Calculated properties

OsReNb₂ (Fm3̄m) by PBE0 -> magnetization M 0.00 μB/atom
RuRaCl₆ (R3̄m) by r2SCAN+rVV10 -> magnetization M 0.00 μB/atom
LaCoSi2 (Cmcm) by DFT (PBEsol) -> magnetization M 0.00 μB/atom
Lu2H2OI2 (P3m1) by r2SCAN+D3 -> magnetization M 0.00 μB/atom
ScEr₃ (Pm3̄m) by r2SCAN meta-GGA (remark: 4f moments left out) -> magnetization M 0.00 μB/atom
PtNiTa (I4mm) by r2SCAN meta-GGA -> magnetization M 0.00 μB/atom
RbIn(SeO3)2 (P-3m1) by HSE06 hybrid DFT -> magnetization M 0.00 μB/atom
NbCaB₄ (P6/mmm) by r2SCAN meta-GGA -> magnetization M 0.00 μB/atom